Simulation summary

r2SCAN gives Mg2Ag2In [I4mm, tetragonal] (without spin polarization) a mass density of 6.49 g/cm³ and a DOS at EF of 0.284 per eV per atom.
r²SCAN+rVV10 with independent particles and HSE06's gap predicts that ICl [P2_1/c, monoclinic] has an ε∞ (IPA) of 5.54, a Vd of 6.8, a spread of the absorption onset energy E_onset between polarisations of 0.03 eV, a theoretical maximum solar cell efficiency for a film 500 nm thick of 5.7 % and an absorption coefficient at 589 nm of 0.00 per μm.
r²SCAN+rVV10, under hydrostatic pressure gives KSbS2 [P2_1/c, monoclinic] a bulk modulus from hydrostatic compression of 14 GPa.
r2SCAN gives YPt5 [F-43m, cubic] a volume per atom of 17.4 Å^3/atom.
r2SCAN gives Rb5Lu3F14 [P4/mnc, tetragonal] a mass density of 4.75 g/cm³, a formation energy ΔEcp relative to the most competing phases of 34 meV/atom and a cohesive energy of the solid of 5.06 eV per atom.
r2SCAN gives Rb3LuF6 [P2_1/c, monoclinic] a static εr of 7.6.
the Bethe-Salpeter equation (on r²SCAN's bands, from G0W0's gap) gives ordered Cs0.5Rb0.5Br3 [I422, tetragonal] (gap: G0W0) a computed lowest dipole-allowed excitonic transition energy (using the G_0W_0 gap) of 3.42 eV.
r2SCAN gives CaAuSb [F-43m, cubic] (temperature: 300, doping: 20) an electron conductivity effective mass m*c (n = 10²⁰ cm⁻³, T = 300 K) of 0.36 mₑ, an n-type Nv*K* at room temperature and a carrier density of 10²⁰ cm⁻³ of 24.3, an n-type PF_max (best axis, 300 K, τ = 10 fs) of 63.3 μW/(cm K²), a hole m*_cond at p = 10²⁰ cm⁻³ and 300 K of 0.23 mₑ and a Fermi surface complexity factor at room temperature for a hole concentration of 10²⁰ cm⁻³ of 1.1.